First-principles data

Within HSE06 with independent particles, at long wavelengths, O3-potassium chromite is found to have a Δn(ω→0) (IPA on HSE06 bands) of 0.110 and a static refractive index (HSE06, independent-particle approximation) of 1.93.

ZrSiTe (P4/nmm) was studied in G0W0@r2SCAN, where its hot-electron lifetime at 2 eV (G0W0) equals 9.7 fs, its electron λ_inel (2 eV, G₀W₀) equals 3.9 nm, its electron λ_inel (5 eV, G₀W₀) equals 1.1 nm, its G0W0 hole lifetime at 2 eV equals 10.2 fs and its G0W0 hole inelastic mean free path at 2 eV equals 4.1 nm.

Within r2SCAN+rVV10, PbSc₂Te₄ (C2/m, no. 12) is found to have a LTC in the direction of easiest heat flow at room temperature from the phonon Boltzmann equation at the r2SCAN level of 1.68 W/m·K.

Within G0W0@r2SCAN, La4Ga3Ge (Pmm2) is found to have a hot-electron lifetime at 2 eV (G0W0) of 9.2 fs, an electron λ_inel (2 eV, G₀W₀) of 0.9 nm, an electron λ_inel (5 eV, G₀W₀) of 0.3 nm, a G0W0 hole lifetime at 2 eV of 2.7 fs and a G0W0 hole inelastic mean free path at 2 eV of 0.81 nm.